| compound | symmetry | method | result |
|---|---|---|---|
| LaNiB3O7 | Cmme | r²SCAN+U shifted to the HSE06 gap | refractive index at long wavelengths 1.85; electronic permittivity 3.43; refractive index at 589 nm 1.87; birefringence at long wavelengths 0.025; birefringence at 589 nm 0.027; Abbe number 58 |
| CaW2O2(PO4)2 | Fddd | r²SCAN+U | volume 12.0 Å³ per atom |
| C4H8AgNO2S | No. 19 | r²SCAN+rVV10 | bulk modulus 22 GPa |
| FeGa4Y | No. 11 | r²SCAN | states at the Fermi level 0.31 per eV per atom |
| LiO5SiTa | No. 14 | r²SCAN shifted to the HSE06 gap | refractive index at long wavelengths 1.82; electronic permittivity 3.30; refractive index at 589 nm 1.85; birefringence at long wavelengths 0.084; birefringence at 589 nm 0.092; Abbe number 38 |
| C17H10BrNO3 | No. 2 | r²SCAN + SOC | valence spin splitting 0.00 meV; valence spin splitting coefficient α 0.00 eV Å; conduction spin splitting 0.00 meV; conduction spin splitting coefficient α 0.00 eV Å |
| CsHI3K | No. 63 | r²SCAN+rVV10 | nearest neighbours (H–I) 1.92 Å; nearest neighbours (K–I) 3.31 Å; nearest neighbours (Cs–I) 3.67 Å |
| F5NbO2 | No. 44 | r²SCAN+rVV10 | field gradient Vzz (Nb) 21.5 ×10²¹ V/m²; field gradient's asymmetry (Nb) 0.01; quadrupole coupling size (Nb) 166 MHz; highest NQR line (Nb) 27.7 MHz |
| Ag2PoSe3 | No. 15 | r²SCAN+rVV10 | interband ε2 (3 eV) 13; interband ε2 (5 eV) 5.3 |
| C16H12BF4FeNO2 | No. 2 | r²SCAN+rVV10 | electron effective mass 36.00 electron masses |
| Ca3Cu2O5 | Immm | r²SCAN shifted to the HSE06 gap | refractive index at long wavelengths 2.23; electronic permittivity 4.98; refractive index at 589 nm 2.40; birefringence at long wavelengths 0.667; birefringence at 589 nm 0.937; Abbe number 7.9 |
| La2Pt4ZnAs3 | P-4m2 | r²SCAN | states at the Fermi level 0.44 per eV per atom |